DFT results

crystal  space group  system  theory  remark  result
BaSrAg2P2  P-3m1  -  r2SCAN+D4+SOC  -  calculated VBM–CBM gap 0.38 eV
tetragonal CoMgGe  P4/nmm  under biaxial strain of +0.75% in the (001) plane  optPBE-vdW  without LO-TO splitting  maximum zone-center phonon frequency (no LO-TO splitting) 276 cm^-1
MgGa2SnN4  I-42m  -  TASK  -  effective mass of electrons 0.19 m0
Sc2AlIn  Fm-3m  on the lattice of Sc2ZnIn  BEEF-vdW  -  electronic DOS in a window of about ±0.2 eV centered on the Fermi energy 0.532 states/eV per atom; average electron speed at the Fermi level 2.765 10⁵ m/s